Computed values

Task: estimate the r²SCAN+rVV10 result for a surface O atom (bonded to H and Si, and to Ga of the adsorbate; donating an H bond to O; 0.1 Å below the adsorbate-free surface's top heavy atom) beside the adsorbed product of the step O-H* + GaMe3 → O-GaMe2* + CH4 on SiO2(101) (α-cristobalite, single SiOH: 4.9 nm⁻²) (θ = 0.61 nm⁻²) (remark: the product may have lower forms).
Answer: bond distance R(O–H) 0.97 Å, bond distance R(O–Si) 1.66 Å, r(O_surf–Ga_ads) 2.23 Å and H···O distance of the donated hydrogen bond 2.25 Å

Task: estimate the r²SCAN+rVV10 result for an O atom (bonded to H and C; donating an H bond to O) of gaseous 2,2,6,6-tetramethyl-3,5-heptanedione (enol) (Hthd) (isolated molecule).
Answer: bond distance R(O–H) 1.03 Å, bond distance R(O–C) 1.32 Å and H···O distance of the donated hydrogen bond 1.49 Å